crystal & symmetry & functional & remark & E_f [eV/atom] \\
\hline
Ti₄MoAl & P4/mmm, tetragonal & rev-vdW-DF2 & doubtful: it includes the strain energy of another functional's geometry & -0.16 \\